aniline adsorbed on Si(111), with one OH on each top Si atom (coverage 0.87 per nm², intact) was studied in rev-vdW-DF2//r2SCAN+rVV10 (remark: not checked against measurements; an idealized termination), where its adsorbate binding energy E$_b$ (more negative = stronger binding) equals -0.81 eV.
The reaction O-WCl4* + H2O → O-WCl3(OH)* + HCl (co-reactant's ligand exchange; following O-H* + WCl5 → O-WCl4* + HCl; the grafted W is bonded to one O and one OH of the surface) on OH-terminated amorphous InGaZnO$_4$ (6.9 OH/nm²) (1.16 nm² cell) was studied in RPBE//r2SCAN+rVV10 (remark: not checked against measurements; charge probably enters the slab's conduction band, so it's sensitive to the k-mesh and method; one patch of a glass that a learned potential made; other bonds change too; the reference surface relaxed to a lower form; the starting fragment isn't quite the equation's), where its E$_{rxn}$ (separated products vs. separated reactants) equals -0.48 eV.
Within LAK on r2SCAN geometries, InAlP$_2$ (P-4m2) with 1.56% Ge substitution for P (3.4×10²⁰ cm⁻³) (ordered alloy, periodic array of neutral dopants, at the undoped r2SCAN lattice, no spin-orbit coupling) (remark: not checked against measurements) is found to have a Ge-projected weight of the conduction-band edge of 0.4 % and a CB edge exchange splitting (minority spin minus majority spin) of 0.005 eV.
The C-La pair (CAl–LaAl) in sapphire (Al$_2$O$_3$) (charge 0, spin 1/2, about C1 symmetry, nucleus: Al with 6 O at 1.76 to 2.05 Å, 2.44 Å from the atom with the most spin) was studied in HSE06 hybrid DFT (remark: the isotropic part lacks core polarization), where its ²⁷Al isotropic hyperfine coupling constant equals 13.5 MHz and its ²⁷Al dipolar hyperfine coupling b (A$_∥$ = a$_{iso}$ + 2b) equals 1.18 MHz.
The band of the Si-O stretch of OH bonded to Si (mixed with the bend of OH bonded to Si; motion of the slab's own bonds; 6 modes per cell) at the reacting site before the step O-H* + SiMe3(NMe2) → O-SiMe3* + HNMe2 on low-cristobalite SiO$_2$(101) (single-silanol coverage: 4.9 nm⁻²) (1.6 nm² cell) was studied in HSE06-D3(BJ) (remark: such values missed their lab check in r2SCAN+rVV10), where its ω$_{harm}$ (intensity-weighted mean) equals 925 cm-1.
the aqueous cleavage of the Si-O bond of SiF-O at a bridgehead of the cage Si(OSiH2O)3SiH (a cluster model of SiO2) by H3PO4 (3 further explicit waters, etchant at 1 mol/L, associative path) was studied in ωB97M-V/SMD//B3LYP-D4 (remark: this method missed its lab check), where its activation free energy at 25 °C (largest rise from the reactants or any earlier minimum) equals 61.3 kJ mol⁻¹, its log₁₀(k$_{TST}$/s⁻¹) per bond (25 °C, [etchant] = 1 M) equals 2.1 and its Eyring log(k$_2$/M⁻¹ s⁻¹) per bond at 25 °C and infinite dilution equals 2.1.
Within r2SCAN+rVV10, a shorted capacitor of polar (Pca21) ZrO2 (001) between W(110) electrodes (8 cation planes thick, bcc W strained to fit the film, abrupt single-domain model, polarization counted from cubic fluorite, with 1/2 F added for each outermost cation at its top interface, polarized toward the top interface, at the interface that the polarization points away from) (remark: not checked against measurements) is found to have an areal density of contacts between oxygen in the film and tungsten in the electrode of 17.5 per nm², a minimum O(film)–W(electrode) interatomic distance d$_{min}$ of 2.04 Å, a mean contact distance between the film's oxygen and the electrode's tungsten atoms of 2.16 Å, an areal density of contacts between zirconium in the film and tungsten in the electrode of 28.8 per nm², a minimum Zr(film)–W(electrode) interatomic distance d$_{min}$ of 2.98 Å and a mean contact distance between the film's zirconium and the electrode's tungsten atoms of 3.46 Å.
The reaction P-O + H2S → P-SH + H-O of one molecule with one P-O bond in BPSG with an atomic ratio B:P:Si = 3:2:14 (modeled as Si$_{28}$B$_6$P$_4$O$_{75}$) (at one 1.56 Å bond picked as typical, with the attacked P bonded to 4 O, and the leaving O to 1 P and 1 Si at an angle of 134° to the bond, in the product) was studied in r2SCAN+rVV10 (remark: the glass is a bond-switching model), where its atoms-in-molecules (AIM) charge on the P undergoing attack equals 3.31 e, its net atomic charge of the leaving O from Bader analysis equals -1.48 e, its atoms-in-molecules (AIM) net charge of the molecule's sulfur equals -0.41 e and its Bader charge of the transferred hydrogen equals 0.66 e.